Calculated properties

| Crystal | Symmetry | Functional | Heat of formation [eV/atom] |
|---|---|---|---|
| Ba3CrO6 (barium chromium oxide) | Cmc2_1 | r2SCAN | -2.64 |
| PdAsSe | P2_13 | r²SCAN+rVV10 | -0.40 |
| AgPd3S4 (silver palladium sulfide) | Pm-3n | r²SCAN+rVV10 | -0.27 |
| intermetallic IrCu3 | R-3m | r2SCAN | 0.05 |
| Y3RuO6 (yttrium ruthenium oxide) | R-3 | r2SCAN | -3.14 |
| intermetallic CsAu3Ga2 | Pnma | r2SCAN | -0.35 |
| GeSb4Se7 | P-3m1 | vdW-DF-cx | -0.26 |
| intermetallic ZrMoMn | Cmcm | r2SCAN | -0.10 |